crystal & system & theory & remark & computed zone-center band gap of the bare supercell before adding the molecule [eV] \\
\hline
Y2Si2O7 with an amorphous structure & reaction Si-O + HF → Si-F + H-O of one molecule with one Si-O bond, at one 1.65 Å bond picked for a low product, with the attacked Si bonded to 4 O, and the leaving O to 1 Si and 2 Y at angles of 92° and 122° to the bond & PBE0-D3(BJ) on r²SCAN+rVV10 geometries & a learned potential made the glass & 6.63 \\